Calculated properties

amorphous In-Ga-Zn-O (In:Ga:Zn = 2:1:3), O atom (bonded to 1 In and 3 Zn; 3.34 Å from the defect) at an O vacancy (charge 0; the missing O was bonded to 1 In and 3 Zn; nearest metals In at 1.4 Å, Zn at 1.9 Å, Zn at 2.0 Å, Zn at 2.2 Å and Zn at 3.2 Å) by HSE06 on r²SCAN geometries (remark: such values missed their lab check; a learned potential made the glass; the sign means little, as η is near 1) → quadrupole coupling C_Q of ¹⁷O -0.95 MHz
the reaction AlCl3* → AlCl2* + Cl* on Al-terminated θ-CuAl2(001) precovered with 2.2 hfac per nm², 1.83 nm² cell, hfac: hexafluoroacetylacetonate by rev-vdW-DF2 (remark: this method missed its lab check on clean surfaces' barriers; the surface itself rearranges; counts from the reactant's rearranged layer; the search may have missed a lower arrangement of the layer) → energy of the transition state relative to the gas-phase reactant -0.82 eV
breaking of the Si-Ge bond in a cluster model of SiGe, Si(GeH3)(OH)F-GeH3, on reaction with OH⁻ in the aqueous phase, associative attack at 1 molar etchant, with 3 more water molecules included explicitly by ωB97M-V/SMD//B3LYP-D4 (remark: this method missed its lab check) → Gibbs energy of the product complex relative to the separated reactants (25 °C) -123.2 kJ/mol
loss of one H atom from adsorbed NH3 to the Mo(321) surface, leaving NH2* and H*, at a fluorine precoverage of 10.8 atoms per nm², cell cross-section 1.11 nm^2 by optB88-vdW//rev-vdW-DF2 (remark: not checked against measurements) → reaction energy (each species adsorbed separately) -0.11 eV
interstitial La in amorphous MgAl2O4, defect charge +1, EF at mid-gap, mean over cells (lowest-energy site in each) by HSE06 on r²SCAN geometries (remark: not checked against measurements; a learned potential made the glass; charge or spin leaves the guest in some cells) → solution energy (against a free La atom) -4.76 eV
isolated Sb adatom on an unsupported 1T-ZrS2 monolayer by r²SCAN+rVV10 (remark: not checked against measurements) → binding energy of the free neutral atom to the sheet (positive if bound) 0.84 eV
Mn/ML-MoS2 (single adatom) at 1.5% biaxial tension by HSE06+D3(BJ)//r²SCAN+rVV10 (remark: the same calculation in r2SCAN+rVV10 missed its lab check on metal adatoms; functionals disagree on its spin) → adsorption energy from the free atom (negative if bound) -1.147 eV
Si3H8* → SiH3SiH2SiH2* + H* step on Si-terminated NbSi2(10-12) at a CH3 precoverage of 7.8 nm⁻², cell cross-section 1.53 nm^2 by harmonic transition-state theory on r²SCAN+rVV10//rev-vdW-DF2 (remark: the same calculation in rev-vdW-DF2 missed its lab check on clean surfaces' barriers; the surface itself rearranges; it may split as it lands; may include a further rebuilding of the surface; getting through the layer probably has a higher barrier) → log10 of the forward rate constant in s⁻¹ (200 °C) 11.6, log10 of the forward rate constant in s⁻¹ (300 °C) 11.5, log10 of the forward rate constant in s⁻¹ (400 °C) 11.4
reaction of OH⁻(aq) with the low-k SiOCH model cluster Si(CH3)(OH)2-OSiH3 that cleaves the Si–O bond, associative attack at 1 molar etchant, with 4 more water molecules included explicitly by LC-ωPBE-D3(BJ)/SMD//B3LYP-D4 (remark: this method missed its lab check) → Gibbs energy of the reactant complex relative to the separated reactants (25 °C) -12.3 kJ/mol, Gibbs energy of the first transition state relative to the separated reactants (Si-O forms, 25 °C) 55.9 kJ/mol, Gibbs energy of the intermediate relative to the separated reactants (adduct, 25 °C) 32.2 kJ/mol, Gibbs energy of the second transition state relative to the separated reactants (Si-O breaks, 25 °C) 45.9 kJ/mol, Gibbs energy of the product complex relative to the separated reactants (25 °C) -8.0 kJ/mol
gallium zinc oxide (amorphous, 2 Ga per 1 Zn), O atom (bonded to 2 Ga and 2 Zn; 3.40 Å from the defect) at interstitial H (charge +1; as a hydroxyl; nearest metals Zn at 2.4 Å, Ga at 2.4 Å, Ga at 2.5 Å, Zn at 2.6 Å and Ga at 2.7 Å) by r2SCAN (remark: such values missed their lab check; a learned potential made the glass) → quadrupole coupling C_Q of ¹⁷O -2.62 MHz, field-gradient asymmetry η 0.86
clean Ir(111), band of the antisymmetric N-C stretch of CH3 bonded to N (mixed with the rock of CH3 bonded to N; the lower in wavenumber of 2 such; 3 modes per cell) at the reacting site after the step Hf(NMe2)4 → Hf(NMe2)3* + NMe2*, supercell cross-section 1.0 nm² by r²SCAN+rVV10 (remark: such values missed their lab check in r2SCAN+rVV10; the product may have lower forms) → harmonic wavenumber (intensity-weighted mean) 1029 cm-1, harmonic wavenumber with D in place of H 806 cm-1
surface step ZrI4* + AlI3* → AlI4* + ZrI3* at the Al-terminated (110) facet of D0_23-type ZrAl3 by r²SCAN+rVV10//rev-vdW-DF2 (remark: this method puts whole depositions too far uphill) → reaction energy (each species adsorbed separately) 1.44 eV